Simulation summary

the reaction Cu(hfac)(cod)(g) + 13/2 H2O2(g) → Cu(s) + cyclo[CH2CHCHCH2CHCHCHCH](g) + 5 CO2(g) + 5 H2O(g) + 6 HF(g), cod: 1,5-cyclooctadiene, hfac: hexafluoroacetylacetonate
functional: RPBE//rev-vdW-DF2
remark: this method missed its lab check, putting depositions too far uphill
electronic energy of reaction: -23.00 eV
reaction free energy ΔG(T = 200 °C, p$_{i}$ = 1 bar for each gas): -29.97 eV
reaction free energy ΔG(T = 300 °C, p$_{i}$ = 1 bar for each gas): -31.32 eV
reaction free energy ΔG(T = 400 °C, p$_{i}$ = 1 bar for each gas): -32.66 eV

Ir(111), with a quarter layer of O in fcc hollows (2×2), F atom (bonded to Ir of the surface; one of 2 alike) of reacted SF4 (split into F2OS (with O from the slab, on Ir) and 2 × F (on Ir)), coverage 0.98 per nm²
functional: r2SCAN ΔSCF on r2SCAN+rVV10 geometries
remark: not checked against measurements; other products may be lower
ΔE$_{B}$(F 1s) + Φ(adsorbate-free surface), relative to the average over 4 F bonded to S in gaseous SF$_{4}$: -6.39 eV
initial-state part of the F 1s shift (relative to F bonded to S in gaseous SF4, a mean over 4 such atoms, after adding the adsorbate-free surface's work function): -2.43 eV
final-state (screening) part of the F 1s shift (relative to F bonded to S in gaseous SF4, a mean over 4 such atoms, after adding the adsorbate-free surface's work function): -3.96 eV

amorphous In-Zn oxide (In:Zn = 1:5), Zn atom (bonded to 4 O; to 5 O without the defect; 2.08 Å from the defect) at an O vacancy (charge 0; the missing O was bonded to 4 Zn; nearest metals Zn at 1.7 Å, Zn at 1.8 Å, Zn at 1.9 Å, Zn at 2.1 Å and Zn at 3.2 Å)
functional: r2SCAN meta-GGA
remark: such values missed their lab check; a learned potential made the glass; it may ionize in a larger cell
⁶⁷Zn C_Q: -8.7 MHz
EFG tensor asymmetry: 0.48

amorphous indium zinc oxide with an atomic In:Zn ratio of 2:1, O atom (bonded to 2 In and 2 Zn; 3.43 Å from the defect) at interstitial H (charge -1; as a hydroxyl; nearest metals Zn at 2.4 Å, In at 2.5 Å, Zn at 2.8 Å, Zn at 2.8 Å and Zn at 2.9 Å)
functional: r2SCAN meta-GGA
remark: such values missed their lab check; a learned potential made the glass; it may ionize in a larger cell; metals trap two of the electrons, and in HSE06 such forms are almost never as stable as charge +1; includes a lasting rearrangement of the glass; the sign means little, as η is near 1
C_Q(¹⁷O): 2.73 MHz
EFG tensor asymmetry: 0.97

Cu substituting for Co at the coincidence interface of B20 CoSi(001) with Ta-terminated WC-type TaN(0001), one solute atom per 1.54 nm², matched at 8:21 surface cells, rotated by 0°, TaN strained by -0.5% and -1.5%
functional: DFT (PBEsol)
remark: not checked against measurements; an idealized interface, with no sites tried inside the TaN; the interface was relaxed in a higher electronic state
ΔE$_{seg}$ for the lowest-energy segregation site, bulk CoSi substitutional reference (negative = attractive): -0.55 eV

aqueous-phase reaction of Si(OH)$_{3}$-OH with F⁻ that breaks the Si–O bond, no further explicit waters, etchant at 1 mol/L, associative path
functional: ωB97M-V/C-PCM//B3LYP-D4
remark: this method missed its lab check; the change with temperature is unreliable; with so few waters the barrier may be far off
log10 of the reaction rate per bond in 1/s from the Eyring equation at 80 °C with 1 M etchant: 4.0

Si(111), with one H on each top Si atom, etch step (*Si)GeH2(OH) + H(g) → *Si• + GeH3(OH)(g) (H• breaking the last Ge-Si back bond, from the Ge side), 1.15 nm² cell
functional: r2SCAN+rVV10
remark: this method missed its lab check on barriers; a lower path may exist; for an etchant aimed at that atom, though a free one may go elsewhere; semilocal DFT tends to lower or remove radicals' barriers
barrier height ΔE‡ above the adsorbed pre-reaction complex: 0.06 eV
TS energy relative to isolated reactants: -0.04 eV
ΔE‡_rev (adsorbed products → TS): 1.02 eV
maximum energy increase from any state to any later state along the reaction path, counting desorption: 0.26 eV

t-phase ZrO$_{2}$ (P42/nmc) with 18.8% Tb (cation-site basis) and 4.69% compensating O vacancies (O-site basis), stress-free, one quasi-random Zr26Tb6O61 cell
functional: r2SCAN+rVV10
remark: the tetragonal cell is distorted, and is tetragonal only on average; nearer to cubic than to tetragonal
mean BEC of Tb: 4.03 e
mean BEC of Zr: 5.37 e
mean BEC of O: -2.68 e

trigonal V$_{2}$N (P$\bar{3}$1m, no. 162), Si impurity, rich limits set by the pure elements or spontaneous vacancies, ignoring other compounds
functional: optB86b-vdW on r2SCAN geometries
remark: not checked against measurements
equilibrium interstitial diffusion activation energy Q in the V-rich limit, measured from its lowest-energy site: 3.54 eV
equilibrium interstitial diffusion activation energy Q in the N-rich limit, measured from its lowest-energy site: 5.02 eV

quartz (SiO$_{2}$) (P3$_{2}$21, no. 154), F replacing O paired with S replacing O, net spin 1 μB at charge 0 and 0 μB at charge -1, in a metastable form at charge 0
functional: HSE06 hybrid DFT
remark: it has rearranged away from the named sites; one charge is never the lowest (negative U); such energies were too low in their lab check
vertical luminescence energy for conduction-band electron capture, initial defect charge 0: 0.16 eV
vertical photoionization energy for electron emission from charge state -1: 5.28 eV
vertical emission energy for radiative capture of a hole by the defect in charge state -1: 2.54 eV
vertical optical ionization energy, hole to the valence band, initial charge state 0: 7.66 eV

the gas-phase protolysis AlH(CH3)2 + CH3CH2OH → AlH(CH3CH2O)(CH3) + CH4
functional: r2SCAN-D4//ωB97X-D3(BJ)
molar reaction enthalpy Δ$_{r}$H at T = 298 K: -149.8 kJ mol⁻¹

amorphous InGaZnO4 with 6.9 OH per nm², band of the C-C stretch of CH3 bonded to C (mixed with the skeletal bend at SiH2 bonded to N and O; bend of OH bonded to Ga and In; the 4th highest in wavenumber of 4 such; one mode per cell) at the reacting site before the step O-SiH2(NHtBu)* + H2O → O-SiH2(OH)* + tBuNH2 (earlier: SiH2(NHtBu)2 binds at O-H and loses NHtBu as tBuNH2), 1.2 nm² cell
functional: DFT (PBEsol)
remark: not checked against measurements; one small patch, and a learned potential made the glass
infrared intensity I$_{⊥}$ (per cell, field perpendicular to the surface plane): 1.6 km/mol

H_i near the a-Al$_{2}$O$_{3}$/1L-WSe$_{2}$ interface, 0.4 Å into the monolayer WSe2 from interface 2, bonded to 1 O at charge +1, bonded to 1 Al at charge -1
functional: TASK
remark: one site in one model; includes a wider rearrangement of the stack; not converged with the cell's size; its depth differs with its charge; the same calculation in HSE06 missed its lab check
E$_{t}$ − E$_{V}$ (+1/-1, ML WSe$_{2}$): 1.18 eV

pristine β-Ga$_{2}$O$_{3}$(010), etch step *Ga + *OH + HCl(g) → *Ga-Cl + H2O(g) (HCl turning OH into H2O; once the site has reacted with 1 HCl), 1.37 nm² cell
functional: r2SCAN+rVV10
remark: the surface is metastable, as it has a lower form
highest occupied energy level of the slab relative to vacuum after the reaction step and removal of any gaseous product: -6.74 eV
lowest unoccupied energy level of the slab relative to vacuum after the reaction step and removal of any gaseous product: -4.89 eV
Δμ$_{⊥}$ per cell (outward positive, post-step minus pre-step surface, any gas product gone): -0.15 e Å

reaction CH$_{2}$C(O)O* + O* → CHC(O)O* + OH* on the Rh(100) surface
functional: RPBE//rev-vdW-DF2
remark: not checked against measurements
surface reaction energy ΔE, each adsorbate in its own cell: -0.10 eV

monoclinic HfO$_{2}$, Sr replacing Hf paired with an O-site vacancy, charge -1, spin 1/2, on the O site with 3 Hf at a mean 2.08 Å, about C1 symmetry, nucleus: O with 4 Hf at 2.17 to 2.28 Å, 2.18 Å from the atom with the most spin
functional: r2SCAN on HSE06 geometries
remark: in a test radical the isotropic part was over 25% off the all-electron value
¹⁷O hyperfine coupling (A$_{xx}$ + A$_{yy}$ + A$_{zz}$)/3: -26.9 MHz
¹⁷O anisotropic hfi parameter (A∥ − a)/2: -6.07 MHz